Q: What does RPBE//rev-vdW-DF2 give for the reaction Ni(Cp)* → Ni(cyclo[CCHCHCHCH])* + H* on Al/Ni-terminated NiAl(110) precovered with 3.2 I per nm² (0.94 nm² cell) (remark: an adsorbate's ring lies on the surface, and has nearly left its metal; the barrier may be too high, as the path starts above the reactants' lowest state)?
A: The reverse activation barrier from the separately adsorbed products is 0.70 eV.

Q: What does rev-vdW-DF2 give for the reaction Si3H8* → SiH3SiH2SiH2* + H* on Ru/Si-terminated CsCl-type RuSi(110) precovered with 6.2 CO per nm² (0.97 nm² cell) (remark: this method missed its lab check on clean surfaces' barriers)?
A: The reverse activation barrier from the separately adsorbed products is 0.97 eV, the energy of the transition state relative to the gas-phase reactant is -0.60 eV and the energy of the transition state less that on the clean surface, both relative to the gas is 2.52 eV.

Q: What does RPBE//rev-vdW-DF2 give for the reaction SiH2I2* → SiH2I* + I* on Si-terminated tetragonal WSi2(112) precovered with 4.8 CH3 per nm² (1.24 nm² cell) (remark: the surface itself rearranges; the barrier may be too high, as the path starts above the reactants' lowest state; the layer rearranges into a higher form than its reference, and a lower one may exist)?
A: The reverse activation barrier from the separately adsorbed products is 0.84 eV.

Task: estimate the rev-vdW-DF2 result for the reaction SiH4* → SiH3* + H* on Mo(110) precovered with 6.2 I per nm² (1.12 nm² cell) (remark: this method missed its lab check on clean surfaces' barriers; an adsorbed state may be short-lived; the saddle is mainly another motion than the bond's breaking).
Answer: reverse activation barrier from the separately adsorbed products 1.30 eV

Q: What does optB88-vdW//rev-vdW-DF2 give for the elementary step SiHCl3* → SiHCl2* + Cl* on the Co/Si-terminated CoSi(100) surface precovered by 3.2 Me-amd nm⁻² (1.56 nm² cell, Me-amd: N,N'-dimethylacetamidinate) (remark: the same calculation in rev-vdW-DF2 missed its lab check on clean surfaces' barriers; the layer rearranges into a lower form than its reference; the layer has a lower arrangement that the search missed; the barrier may be too low, as DFT didn't follow the whole path)?
A: The reverse activation barrier from the separately adsorbed products is 1.06 eV.

Q: What does rev-vdW-DF2 give for the reaction Si3H8* → SiH3SiHSiH3* + H* on Si-terminated IrSi(011) (axes b < a < c) precovered with 2.5 CH2CHCH2 per nm² (1.57 nm² cell) (remark: this method missed its lab check on clean surfaces' barriers; the layer rearranges into a higher form than its reference, and a lower one may exist; an adsorbate has partly split)?
A: The reverse activation barrier from the separately adsorbed products is 2.27 eV.

Q: What does r²SCAN+rVV10//rev-vdW-DF2 give for CH3CH2I(ads) → CH2CH2I(ads) + H(ads) on Ru(0001) with 2.9 nm⁻² of preadsorbed trimethylenemethane (1.02 nm² cell, tmm: trimethylenemethane) (remark: the same calculation in rev-vdW-DF2 missed its lab check on clean surfaces' barriers; an adsorbed state may be short-lived; further bonds break past the saddle)?
A: The reverse activation barrier from the separately adsorbed products is 0.34 eV.